We ran r2SCAN+rVV10 on orthorhombic SrGa<sub>2</sub>Te<sub>2</sub>Se<sub>2</sub> in Cccm, #66 and found that its volume is 29.9 Å3/atom. We ran r2SCAN on orthorhombic YRuSn<sub>2</sub> in Cmcm, #63 and found that its volume is 21.6 Å3/atom.